Compound & Case & Functional & Remark & Magnitude of the difference between its faces' vacuum levels [eV] \\
\hline
slab model of the monoclinic HfO2 (-111) surface (P21/c, free-standing, 5 cation layers) & HCl uptake: 1 per 44 Å² per face & PBEsol on r2SCAN+rVV10 geometries & not checked against measurements; sensitive to the arrangement of H & 0.00 \\
a free-standing (100) film of 8 cation layers cut from tetragonal (P42/nmc) ZrO2 & indexed on a 3.6 × 3.6 × 5.2 Å cell, with 3 H2O taken up on each face per 37 Å² cell & LDA on r2SCAN+rVV10 geometries & not checked against measurements; some molecules are loosely bound and turn easily; sensitive to the arrangement of H & 0.01 \\